{"formula": "tetragonal FeMn4RaGe2Sb", "sg": "P4/mmm, #123", "xc": "DFT-r2SCAN", "shear modulus [GPa]": 36, "Young's modulus [GPa]": 91}
{"formula": "monoclinic Al24SnGe4TcO48", "sg": "P2, #3", "xc": "DFT-r2SCAN", "shear modulus [GPa]": 104, "Young's modulus [GPa]": 263}